Calculated properties

Within hybrid DFT (HSE06), InScTlRbO$_4$ in P2/m, No. 10 is found to have a calculated min. direct gap of 1.86 eV and a density of 7.04 g cm⁻³.

Within HSE06 with spin-orbit coupling where it matters, at 300 K, strontium dicarbide-II is found to have a HSE06 electron DOS mass of 0.58 m₀.

Ga$_2$MgTe$_4$ in I$\bar{4}$, No. 82 was studied in r2SCAN+rVV10, where its density equals 5.01 g cm⁻³, its energy relative to the most stable decomposition products equals -5 meV atom⁻¹ and its cohesive energy equals 3.13 eV/atom.

Within r2SCAN+rVV10, Hf$_2$Sc$_6$Mg$_3$Te$_{16}$ in R3m, No. 160 is found to have a density of 5.33 g cm⁻³ and a cohesive energy of 4.33 eV/atom.

Within DFT (r2SCAN), Zr3PbB5 in P-3m1 is found to have a density of 7.64 g cm⁻³, a cohesive energy of 6.53 eV/atom and a DOS at E$_F$ of 0.207 per eV per atom.

MnK$_6$Sb$_5$S$_{12}$ in C2, No. 5 was studied in r2SCAN+rVV10, where its atomic volume equals 28 Å³/atom.

Tl$_3$InS$_4$O$_{16}$F$_4$ in P$\bar{1}$, No. 2 was studied in r2SCAN+rVV10, where its atomic volume equals 14 Å³/atom.

In the lab, NaAlO2 (Pna21) shows a density of 2.69 g/cm³. Within DFT (r2SCAN), sodium metaaluminate (NaAlO$_2$) in Pbca, No. 61 is found to have a density of 2.84 g cm⁻³, an energy relative to the most stable decomposition products of 16 meV atom⁻¹ and a cohesive energy of 5.39 eV/atom.

Within DFT (r2SCAN), a (311) slab of TaAg$_3$S$_4$ in P$\bar{4}$3m, No. 215 (remark: may be polar) is found to have a surface energy per unit area of 0.5 J/m2.

A (001) slab of GaZn$_3$S$_4$Cl in P$\bar{4}$, No. 81 was studied in r2SCAN+rVV10, where its VBM depth below vacuum (semi-local functional) equals 8.22 eV and its semilocal electron affinity χ = E$_{vac}$ − E$_C$ equals 5.77 eV.

AgAsO$_3$ in F$\bar{4}$3m, No. 216 was studied in DFT (r2SCAN), where its net spin moment equals 0.0 Bohr magnetons per atom.

NiCd in Cmcm was studied in DFT (r2SCAN), where its density equals 9.49 g cm⁻³, its energy relative to the most stable decomposition products equals 144 meV atom⁻¹, its cohesive energy equals 2.74 eV/atom and its DOS at E$_F$ equals 0.55 per eV per atom.

In experiments on TiAl3 (I4/mmm), the formation enthalpy is -35 kcal/mol (298 K). Within DFT (PBEsol), L12 titanium trialuminide in Pm$\bar{3}$m, No. 221 is found to have an E$_{form}$ of -0.4 eV/atom.

A (11$\bar{2}$0) slab of Ga$_4$Zn$_2$Ir$_2$Co$_3$ in P$\bar{3}$m1, No. 164 (non-spin-polarized) was studied in DFT (PBEsol), where its electron work function equals 4.9 eV.

Within G0W0@r2SCAN, Na3Li3BeS4 in P63mc is found to have an electron energy at the onset of rapid impact ionization from G0W0 of 9 eV, an onset energy of fast impact ionization for holes (G0W0) of 11.1 eV, a G0W0 quasiparticle lifetime of electrons 15 eV above the conduction band minimum of 0.72 fs and a calculated G0W0 band gap used for the impact ionization rates of 5.52 eV.

Within r2SCAN+rVV10, BaSrBe4N4 in P4/mbm is found to have a net spin moment of 0.0 Bohr magnetons per atom.

Mg$_3$CaS$_4$ in R$\bar{3}$m, No. 166 was studied in DFT (r2SCAN), where its bulk elastic modulus equals 74 GPa.

Na$_2$KTe in R3m, No. 160 was studied in r2SCAN+rVV10 (remark: with most of the surface rearranged), where its ⟨γ⟩_Wulff equals 0.17 J/m2, its largest {hkl} Wulff area fraction equals 47 %, its flatness of the equilibrium crystal habit equals 1.28, its elongation of the equilibrium crystal habit equals 1, its sphericity of the equilibrium crystal shape equals 0.90 and its E$_f$ of a 5 nm nanoparticle equals -0.658 eV/atom.

magnesium pyroarsenate (Mg$_2$As$_2$O$_7$) in P2$_1$/c, No. 14 was studied in hybrid DFT (HSE06), where its calculated band gap equals 5.4 eV.

Ga$_2$Zr$_5$C$_3$ in R$\bar{3}$m, No. 166 was studied in DFT (r2SCAN), where its bulk elastic modulus equals 147 GPa.

Cu$_2$Y$_4$O$_9$ in P$\bar{4}$2$_1$c, No. 114 was studied in r2SCAN+U, where its modulus of elasticity in shear equals 72 GPa and its elastic modulus equals 184 GPa.

Ru$_2$BiO$_6$ in P$\bar{3}$1m, No. 162 was studied in DFT (r2SCAN), where its modulus of elasticity in shear equals 63 GPa and its elastic modulus equals 166 GPa.

NaLaTa2O7 in Imma was studied in DFT (r2SCAN), where its bulk elastic modulus equals 162 GPa.

Hf$_2$Si$_2$AsTe in Pmma, No. 51 was studied in DFT (r2SCAN), where its net spin moment equals 0.0 Bohr magnetons per atom.

Within DFT (r2SCAN), a (10$\bar{1}$1) slab of Co$_3$FeSi$_4$ in R3, No. 146 (slab: large) is found to have a r2SCAN-calculated adsorption energy E$_{ads}$ for H$_2$O of -0.71 eV, a r2SCAN-calculated adsorption energy E$_{ads}$ for NH$_3$ of -1.17 eV and a r²SCAN relative adsorption energy ΔΔE_ads(H$_2$O − NH$_3$) of 0.47 eV.

monoclinic Ca1 Ge3 Y1 in P21/m was studied in DFT (r2SCAN), where its atomic volume equals 23 Å³/atom.

Ca8In2O11 in C2/m was studied in DFT (r2SCAN), where its modulus of elasticity in shear equals 68 GPa and its elastic modulus equals 172 GPa.

NbO$_5$As in Cc, No. 9 was studied in DFT (r2SCAN), where its net spin moment equals 0.0 Bohr magnetons per atom.

Within DFT (r2SCAN), a neutral Ca vacancy in Sn$_4$Ca$_{12}$NaSbTe$_{18}$ in Cm, No. 8 is found to have a M$_{tot}$(with vacancy) − M$_{tot}$(pristine) of 0.00 Bohr magnetons.

Ga$_4$Pt$_{17}$Mg$_3$ in Pmmm, No. 47 was studied in DFT (r2SCAN), where its modulus of elasticity in shear equals 75 GPa and its elastic modulus equals 202 GPa.

In the lab, Bi2O3 (α) shows a band gap of 2.85 eV (indirect). bismuth trioxide (Bi$_2$O$_3$) in Pnma, No. 62 was studied in hybrid DFT (HSE06), where its calculated band gap equals 3.0 eV.

NbCoAl in Cmcm was studied in DFT (r2SCAN), where its calculated band gap equals 0.0 eV.